Calculated properties

compound & space group & case & functional & ⟨d(Na–O)⟩ over 6 O neighbors of the defect Na [Å] \\
\hline
bixbyite In2O3 & Ia-3 & Na on In's site, charge -2, S6 symmetry & PBEsol at r2SCAN's lattice & 2.332 \\